At the r²SCAN+rVV10 level, Cs₄BeBiAs (P2₁/m) shows a heat of formation of -0.51 eV/atom.
At the DFT (r2SCAN) level, Gd₃Si₂B₂ (Immm) shows a theoretical density of 7.30 g/cm^3, an E_hull (compound itself excluded from the hull) of 72 meV per atom, an atomization energy per atom of 5.51 eV/atom and a DOS at the Fermi level of 0.31 per eV per atom.
At the r²SCAN+U level, AlTi(BO3)2 (P2/c) shows a thermal-conductivity-weighted median phonon mean free path Λ50 at 300 K (Boltzmann transport, r2SCAN with Hubbard U) of 30.6 nm, a four-phonon contribution to the total scattering rate of heat-carrying phonons at 300 K (BTE, r2SCAN+U) of 4.1 % and a phonon thermal conductivity over coefficient of linear thermal expansion (κph/α) at 300 K from r2SCAN+U of 2.70 MW/m.
At the r²SCAN+rVV10 with independent particles and HSE06's gap, at 589 nm level, ordered MgTe₀.₅S₀.₅ (R3m) shows a Δn at 589 nm (for hν < direct Eg) of 0.011 and a real part of the refractive index at 589 nm (provided the direct gap exceeds the photon energy) of 2.27.